An O atom (bonded to 4 Zn; 3.52 Å from the defect) at interstitial H (charge -1; as a hydroxyl; nearest metals Zn at 2.4 Å, Zn at 2.4 Å, Zn at 2.6 Å, Zn at 2.8 Å and Zn at 2.9 Å) in a-In-Zn-O (cation ratio In:Zn = 1:5) was studied in HSE06 on r2SCAN geometries (remark: such values missed their lab check; a learned potential made the glass; it may ionize in a larger cell; metals trap two of the electrons, and in HSE06 such forms are almost never as stable as charge +1; includes a lasting rearrangement of the glass), where its ¹⁷O QCC (C_Q) equals 0.84 MHz.